Simulation summary

Compound; Symmetry; Case; Method; Remark; Result
wurtzite GaN; -; Fe(Ga)–Sn(Ga) complex, lowest-energy structure taken separately for each charge; DFT-HSE06; not checked against measurements; "formation energy relative to the unstrained crystal at -1.5% hydrostatic volume strain, defect charge 0 170 meV; formation energy relative to the unstrained crystal at +1.5% hydrostatic volume strain, defect charge 0 -166 meV; ΔE_form (-2% biaxial strain, (001) plane, q = 0) 379 meV; ΔE_form (+2% biaxial strain, (001) plane, q = 0) -383 meV; ΔE_form (-1% strain, uniaxial stress ∥ [100], q = 0, most stable orientation) 57 meV; ΔE_form (+1% strain, uniaxial stress ∥ [100], q = 0, most stable orientation) -74 meV"
cubic Sc2O3; Ia-3; Al on Sc's site next to N on O's site, in its lowest form at each charge; DFT-HSE06; "the pair may not be bound; not checked against measurements"; "ΔE_form at ε_vol = -1.5% (hydrostatic), q = -1, EF at VBM -83 meV; ΔE_form at ε_vol = +1.5% (hydrostatic), q = -1, EF at VBM 76 meV; ΔEf at -2% biaxial strain in the (001) plane, lowest-energy defect orientation, q = -1, EF = E_VBM -204 meV; ΔEf at +2% biaxial strain in the (001) plane, lowest-energy defect orientation, q = -1, EF = E_VBM 9 meV; ΔE_form (-1% strain, uniaxial stress ∥ [110], q = -1, EF at VBM, most stable orientation) -55 meV; ΔE_form (+1% strain, uniaxial stress ∥ [110], q = -1, EF at VBM, most stable orientation) -14 meV"
alpha-Al2O3; R-3c; Ge on Al's site next to La on Al's site, in its lowest form at each charge; DFT-HSE06; "the supercell may bias an open shell's anisotropy; not checked against measurements"; "ΔE_form at ε_vol = -1.5% (hydrostatic), q = +2, EF at VBM 490 meV; ΔE_form at ε_vol = +1.5% (hydrostatic), q = +2, EF at VBM -480 meV; strain-induced shift in formation energy under -2% in-plane biaxial strain on (001), q = +2, EF = E_VBM 1367 meV; strain-induced shift in formation energy under +2% in-plane biaxial strain on (001), q = +2, EF = E_VBM -860 meV; ΔE_form (-1% strain, uniaxial stress ∥ [100], q = +2, EF at VBM, most stable orientation) 213 meV; ΔE_form (+1% strain, uniaxial stress ∥ [100], q = +2, EF at VBM, most stable orientation) -187 meV"
beta-Si3N4; -; Al(Si)–Si(N) complex, lowest-energy structure taken separately for each charge; DFT-HSE06; "the pair may not be bound; not checked against measurements"; "ΔE_form at ε_vol = -1.5% (hydrostatic), q = -2, EF at VBM 348 meV; ΔE_form at ε_vol = +1.5% (hydrostatic), q = -2, EF at VBM -361 meV; strain-induced shift in formation energy under -2% in-plane biaxial strain on (001), q = -2, EF = E_VBM 404 meV; strain-induced shift in formation energy under +2% in-plane biaxial strain on (001), q = -2, EF = E_VBM -544 meV; ΔE_form (-1% strain, uniaxial stress ∥ [100], q = -2, EF at VBM, most stable orientation) -37 meV; ΔE_form (+1% strain, uniaxial stress ∥ [100], q = -2, EF at VBM, most stable orientation) -178 meV"
diamond-cubic Ge; Fd-3m; vacancy of Ge next to a vacancy of Ge, in its lowest form at each charge; DFT-HSE06; the spin is unsure; "ΔE_form at ε_vol = -1.5% (hydrostatic), q = -3, EF at VBM -210 meV; ΔE_form at ε_vol = +1.5% (hydrostatic), q = -3, EF at VBM 169 meV; ΔEf at -2% biaxial strain in the (001) plane, lowest-energy defect orientation, q = -3, EF = E_VBM -858 meV; ΔEf at +2% biaxial strain in the (001) plane, lowest-energy defect orientation, q = -3, EF = E_VBM -384 meV; ΔE_form (-1% strain, uniaxial stress ∥ [110], q = -3, EF at VBM, most stable orientation) -374 meV; ΔE_form (+1% strain, uniaxial stress ∥ [110], q = -3, EF at VBM, most stable orientation) -92 meV"
cubic Y2O3; -; Fe(Y) defect, lowest-energy structure taken separately for each charge; DFT-HSE06; "the supercell may bias an open shell's anisotropy; not checked against measurements"; "formation energy relative to the unstrained crystal at -1.5% hydrostatic volume strain, defect charge 0 -168 meV; formation energy relative to the unstrained crystal at +1.5% hydrostatic volume strain, defect charge 0 160 meV; ΔEf at -2% biaxial strain in the (001) plane, lowest-energy defect orientation, q = 0 -235 meV; ΔEf at +2% biaxial strain in the (001) plane, lowest-energy defect orientation, q = 0 209 meV; ΔE_form (-1% strain, uniaxial stress ∥ [110], q = 0, most stable orientation) -61 meV; ΔE_form (+1% strain, uniaxial stress ∥ [110], q = 0, most stable orientation) 29 meV"
4H-SiC; -; Ga(Si)–Ga(Si) complex, lowest-energy structure taken separately for each charge; DFT-HSE06; not checked against measurements; "ΔE_form at ε_vol = -1.5% (hydrostatic), q = -1, EF at VBM 194 meV; ΔE_form at ε_vol = +1.5% (hydrostatic), q = -1, EF at VBM -191 meV; strain-induced shift in formation energy under -2% in-plane biaxial strain on (001), q = -1, EF = E_VBM 287 meV; strain-induced shift in formation energy under +2% in-plane biaxial strain on (001), q = -1, EF = E_VBM -477 meV; ΔE_form (-1% strain, uniaxial stress ∥ [100], q = -1, EF at VBM, most stable orientation) -65 meV; ΔE_form (+1% strain, uniaxial stress ∥ [100], q = -1, EF at VBM, most stable orientation) -148 meV"
cubic AlAs; -; Be(Al)–Be(Al) complex, lowest-energy structure taken separately for each charge; DFT-HSE06; "the pair may not be bound; not checked against measurements"; "ΔE_form at ε_vol = -1.5% (hydrostatic), q = -2, EF at VBM -156 meV; ΔE_form at ε_vol = +1.5% (hydrostatic), q = -2, EF at VBM 144 meV; ΔEf at -2% biaxial strain in the (001) plane, lowest-energy defect orientation, q = -2, EF = E_VBM -368 meV; ΔEf at +2% biaxial strain in the (001) plane, lowest-energy defect orientation, q = -2, EF = E_VBM -54 meV; ΔE_form (-1% strain, uniaxial stress ∥ [110], q = -2, EF at VBM, most stable orientation) -176 meV; ΔE_form (+1% strain, uniaxial stress ∥ [110], q = -2, EF at VBM, most stable orientation) -13 meV"